Simulation summary

At the r²SCAN on HSE06 geometries level, Ca on Al's site next to Ca on Al's site in wurtzite AlN (P63mc) (charge 0, spin 1, about C1 symmetry) shows a total aluminum spin population of -0.01 electrons, a total calcium spin population of 0.10 electrons and a total nitrogen spin population of 1.91 electrons.